hexagonal HfZr₂ (101̄1) [P6/mmm], 10.0 Å thick layer by r2SCAN -> surface energy σ 1.95 J/m²